First-principles data

PBEsol predicts that Mg/Au(100) (single adatom) (remark: the same calculation in r2SCAN+rVV10 missed its lab check on barriers) has a hopping diffusion barrier E_hop along the lowest-barrier direction of 0.677 eV and an exchange-mechanism migration barrier of the adatom at the surface of 0.367 eV.